Simulation summary

| Compound | Symmetry | System | Theory | Remark | Isotropic HFCC of ⁸⁹Y [MHz] | Axial component b of the ⁸⁹Y hyperfine tensor (where A∥ = a + 2b) [MHz] |
|---|---|---|---|---|---|---|
| cubic Y2O3 | Ia-3 | Al on Y's site next to Si on Y's site, charge 0, spin 1/2, on the Y site with 6 O at a mean 2.28 Å and the Y site with 6 O at a mean 2.28 Å, about C1 symmetry, nucleus: Y with 6 O at 2.22 to 2.79 Å, 3.91 Å from the atom with the most spin | DD-PBE0 on HSE06 geometries | hardly checked against measurements for such a metal; this charge is never the stable one; the orbital term is left out, and may be large; the isotropic part lacks core polarization | -68.8 | -5.21 |